IrBiP (P21/c) was studied in r2SCAN, where its root-mean-square displacement of Ir along one axis at 0 K equals 0.026 angstrom, its root-mean-square displacement of Bi along one axis at 0 K equals 0.028 angstrom and its root-mean-square displacement of P along one axis at 0 K equals 0.042 angstrom.
Within r2SCAN+rVV10, K₂CaMgSb₂ (P4̄m2, no. 115) is found to have a root-mean-square displacement of K along one axis at 0 K of 0.070 angstrom, a root-mean-square displacement of Ca along one axis at 0 K of 0.052 angstrom, a root-mean-square displacement of Mg along one axis at 0 K of 0.065 angstrom and a root-mean-square displacement of Sb along one axis at 0 K of 0.043 angstrom.
Within r2SCAN, BaCaCuO₃ (C2/m, no. 12) is found to have a root-mean-square displacement of Ba along one axis at 0 K of 0.035 angstrom, a root-mean-square displacement of Ca along one axis at 0 K of 0.048 angstrom, a root-mean-square displacement of Cu along one axis at 0 K of 0.039 angstrom and a root-mean-square displacement of O along one axis at 0 K of 0.060 angstrom.
BaP (P6̄2m, no. 189) was studied in r2SCAN+rVV10, where its root-mean-square displacement of Ba along one axis at 0 K equals 0.041 angstrom and its root-mean-square displacement of P along one axis at 0 K equals 0.058 angstrom.
Within r2SCAN, YMgInS₄ (Imma, no. 74) is found to have a root-mean-square displacement of Y along one axis at 0 K of 0.042 angstrom, a root-mean-square displacement of Mg along one axis at 0 K of 0.063 angstrom, a root-mean-square displacement of In along one axis at 0 K of 0.040 angstrom and a root-mean-square displacement of S along one axis at 0 K of 0.053 angstrom.
Within r2SCAN, NaNdO2 (I41/amd) is found to have a root-mean-square displacement of Na along one axis at 0 K of 0.072 angstrom, a root-mean-square displacement of Nd along one axis at 0 K of 0.032 angstrom and a root-mean-square displacement of O along one axis at 0 K of 0.059 angstrom.
Within r2SCAN+rVV10, CuPt₂F₁₂ (P1̄, no. 2) is found to have a root-mean-square displacement of Cu along one axis at 0 K of 0.039 angstrom, a root-mean-square displacement of Pt along one axis at 0 K of 0.031 angstrom and a root-mean-square displacement of F along one axis at 0 K of 0.063 angstrom.
Within r2SCAN, Lu₃CuO₆ (P1̄, no. 2) is found to have a root-mean-square displacement of Lu along one axis at 0 K of 0.030 angstrom, a root-mean-square displacement of Cu along one axis at 0 K of 0.035 angstrom and a root-mean-square displacement of O along one axis at 0 K of 0.053 angstrom.
Within r2SCAN+U, K₃Co₂F₇ (C2, no. 5) is found to have a root-mean-square displacement of K along one axis at 0 K of 0.060 angstrom, a root-mean-square displacement of Co along one axis at 0 K of 0.040 angstrom and a root-mean-square displacement of F along one axis at 0 K of 0.070 angstrom.
Within r2SCAN, YCuSe₂ (C2/m, no. 12) is found to have a root-mean-square displacement of Y along one axis at 0 K of 0.041 angstrom, a root-mean-square displacement of Cu along one axis at 0 K of 0.053 angstrom and a root-mean-square displacement of Se along one axis at 0 K of 0.042 angstrom.
Within r2SCAN+U, FeCrF₆ (R3̄, no. 148) is found to have a root-mean-square displacement of Fe along one axis at 0 K of 0.039 angstrom, a root-mean-square displacement of Cr along one axis at 0 K of 0.038 angstrom and a root-mean-square displacement of F along one axis at 0 K of 0.061 angstrom.
CsCdAsO₄ (P2₁/m, no. 11) was studied in r2SCAN, where its root-mean-square displacement of Cs along one axis at 0 K equals 0.049 angstrom, its root-mean-square displacement of Cd along one axis at 0 K equals 0.042 angstrom, its root-mean-square displacement of As along one axis at 0 K equals 0.041 angstrom and its root-mean-square displacement of O along one axis at 0 K equals 0.067 angstrom.
SrVO₃ (P2₁/m, no. 11) was studied in r2SCAN+U, where its root-mean-square displacement of Sr along one axis at 0 K equals 0.041 angstrom, its root-mean-square displacement of V along one axis at 0 K equals 0.039 angstrom and its root-mean-square displacement of O along one axis at 0 K equals 0.060 angstrom.
Within r2SCAN, IrSiSe (P2₁/c, no. 14) is found to have a root-mean-square displacement of Ir along one axis at 0 K of 0.026 angstrom, a root-mean-square displacement of Si along one axis at 0 K of 0.043 angstrom and a root-mean-square displacement of Se along one axis at 0 K of 0.035 angstrom.
Within r2SCAN, Sr₂OsH₆ (Fm3̄m, no. 225) is found to have a root-mean-square displacement of Sr along one axis at 0 K of 0.041 angstrom, a root-mean-square displacement of Os along one axis at 0 K of 0.031 angstrom and a root-mean-square displacement of H along one axis at 0 K of 0.140 angstrom.
CaNi₂Si (P6₃/mmc, no. 194) was studied in r2SCAN, where its root-mean-square displacement of Ca along one axis at 0 K equals 0.055 angstrom, its root-mean-square displacement of Ni along one axis at 0 K equals 0.043 angstrom and its root-mean-square displacement of Si along one axis at 0 K equals 0.051 angstrom.